Calculated properties

Calculations on BiAsO₄ (I4₁/amd, no. 141) with DFT (r2SCAN) yield a depth of the self-trapped hole's level of 1.06 eV and a hole self-trapping energy of 0.155 eV.

Calculations on Ho3ScO6 (R-3) with DFT (r2SCAN) yield a depth of the self-trapped hole's level of 1.41 eV and a hole self-trapping energy of 0.44 eV.

Calculations on orthorhombic perovskite ScLaO₃ with DFT (r2SCAN) yield a depth of the self-trapped hole's level of 1.13 eV and a hole self-trapping energy of 0.338 eV.

With DFT (r2SCAN), we obtain for InPO₄ (Pnma, no. 62) a depth of the self-trapped hole's level of 2.21 eV and a hole self-trapping energy of 0.848 eV.

Calculations on beta-cristobalite SiO₂ (Fd3̄m, no. 227) with DFT (r2SCAN) yield a depth of the self-trapped hole's level of 1.81 eV and a hole self-trapping energy of 0.56 eV.

Calculations on Au(SO3)Cl (P-1) with r2SCAN+rVV10 yield a depth of the self-trapped hole's level of 0.27 eV and a hole self-trapping energy of 0.09 eV.

Calculations on Zr₃GeO₈ (I4̄2m, no. 121) with DFT (r2SCAN) yield a depth of the self-trapped hole's level of 1.36 eV, a hole self-trapping energy of 0.42 eV and a depth of the level of a hole self-trapped on O of 1.36 eV.

Calculations on CaGaO₄B (Ccc2, no. 37) with DFT (r2SCAN) yield a depth of the self-trapped hole's level of 2.38 eV and a hole self-trapping energy of 1.029 eV.

Calculations on Ca₂P₆O₁₇ (P2₁, no. 4) with r2SCAN+rVV10 yield a depth of the self-trapped hole's level of 2.80 eV and a hole self-trapping energy of 1.253 eV.

Calculations on (C6H13N2)(H2AsO4)·H2O (P-1) with r2SCAN+rVV10 yield a depth of the self-trapped hole's level of 2.68 eV and a hole self-trapping energy of 1.252 eV.

Calculations on wurtz-stannite SnCdLi₂S₄ with DFT (r2SCAN) yield a depth of the self-trapped hole's level of 0.77 eV and a hole self-trapping energy of 0.114 eV.

With DFT (r2SCAN), we obtain for TiTl₂O₃ (Pnma, no. 62) a depth of the self-trapped hole's level of 0.81 eV and a hole self-trapping energy of 0.281 eV.

Calculations on Ti₄Li₂O₉ (P3̄c1, no. 165) with DFT (r2SCAN) yield a depth of the self-trapped hole's level of 1.68 eV and a hole self-trapping energy of 0.571 eV.

Calculations on PbC₂O₄ (P1̄, no. 2) with r2SCAN+rVV10 yield a depth of the self-trapped hole's level of 2.30 eV and a hole self-trapping energy of 0.687 eV.

Calculations on Zr₃HfO₈ (P1, no. 1) with DFT (r2SCAN) yield a depth of the self-trapped hole's level of 1.48 eV and a hole self-trapping energy of 0.471 eV.

With DFT (r2SCAN), we obtain for CaCs₂H₄ (I4/mmm, no. 139) a depth of the self-trapped hole's level of 3.40 eV and a hole self-trapping energy of 0.77 eV.

Calculations on BaK₂Br₆ (P1̄, no. 2) with r2SCAN+rVV10 yield a depth of the self-trapped hole's level of 2.26 eV, a hole self-trapping energy of 0.92 eV and a hole hopping barrier of 0.368 eV.

Calculations on CaBa₂O₃ (P3̄m1, no. 164) with DFT (r2SCAN) yield a depth of the self-trapped hole's level of 1.33 eV and a hole self-trapping energy of 0.498 eV.

Calculations on SrHfO3 (Pnma) with DFT (r2SCAN) yield a depth of the self-trapped hole's level of 1.60 eV, a hole self-trapping energy of 0.55 eV and a depth of the level of a hole self-trapped on O of 1.60 eV.

With DFT (r2SCAN), we obtain for Tl₂GeF₆ (P3̄m1, no. 164) a depth of the self-trapped hole's level of 3.28 eV and a hole self-trapping energy of 1.383 eV.

Calculations on Bi₃NaO₄I₂ (Amm2, no. 38) with DFT (r2SCAN) yield a depth of the self-trapped hole's level of 0.77 eV and a hole self-trapping energy of 0.14 eV.

With r2SCAN+rVV10, we obtain for YInO3 (P63cm) a depth of the self-trapped hole's level of 1.24 eV and a hole self-trapping energy of 0.345 eV.

With DFT (r2SCAN), we obtain for RbTlSiS3 (C2/m) a depth of the self-trapped hole's level of 1.25 eV and a hole self-trapping energy of 0.387 eV.

With DFT (r2SCAN), we obtain for B₂O₃-I a depth of the self-trapped hole's level of 2.21 eV and a hole self-trapping energy of 0.829 eV.

Calculations on HfYF₇ (P2₁, no. 4) with DFT (r2SCAN) yield a depth of the self-trapped hole's level of 4.39 eV and a hole self-trapping energy of 2.077 eV.

Calculations on TiRb₂TeO₆ (R3, no. 146) with DFT (r2SCAN) yield a depth of the self-trapped hole's level of 2.58 eV and a hole self-trapping energy of 1.01 eV.

Calculations on Ruddlesden-Popper Ba2SnO4 (I4/mmm) with DFT (r2SCAN) yield a depth of the self-trapped hole's level of 1.42 eV and a hole self-trapping energy of 0.441 eV.

With r2SCAN+rVV10, we obtain for witherite (BaCO₃) (Pnma, no. 62) a depth of the self-trapped hole's level of 1.89 eV and a hole self-trapping energy of 0.79 eV.

With DFT (r2SCAN), we obtain for Ta₂Sr₄O₉ (P3̄c1, no. 165) a depth of the self-trapped hole's level of 2.30 eV and a hole self-trapping energy of 0.907 eV.

With DFT (r2SCAN), we obtain for Hf₂Na₅F₁₃ (C2/m, no. 12) a depth of the self-trapped hole's level of 5.02 eV and a hole self-trapping energy of 1.99 eV.

Calculations on SmK₂F₅ (Pnma, no. 62) with DFT (r2SCAN) yield a depth of the self-trapped hole's level of 4.61 eV, a hole self-trapping energy of 1.89 eV and a hole hopping barrier of 0.429 eV.

Calculations on Bi₂Sr₂O₅ (Pnma, no. 62) with DFT (r2SCAN) yield a depth of the self-trapped hole's level of 1.18 eV and a hole self-trapping energy of 0.10 eV.